Computed values

Within GGA-PBEsol, FeB-type HfSi (+1.12% shear deformation between [010] and [100]) is found to have a lowest optical phonon at the zone centre (negative if imaginary) of 110.4 cm⁻¹.

Within PET-OMat-S (machine-learned potential), YScO₂S (P4mm, no. 99) is found to have a lowest optical phonon at the zone centre (negative if imaginary) of 127.4 cm⁻¹, a mean lattice thermal conductivity at 300 K of 9.499 W/(m K), a lattice thermal conductivity across the c axis at 300 K of 11.06 W/(m K), a lattice thermal conductivity along the c axis at 300 K of 6.369 W/(m K) and a mean lattice thermal conductivity at 300 K with a single isotope of each element of 9.516 W/(m K).

Within r²SCAN, La₂Ag₄ZnIn₃ intermetallic (Amm2, no. 38) (+4.5% shear deformation between [100] and [010]) is found to have a lowest optical phonon at the zone centre (negative if imaginary) of 20.85 cm⁻¹.

Within SevenNet-0 (machine-learned potential), the sodium cadmium lead oxide Na₂CdPbO₄ (I4̄2m, no. 121) is found to have a lowest optical phonon at the zone centre (negative if imaginary) of 71.16 cm⁻¹.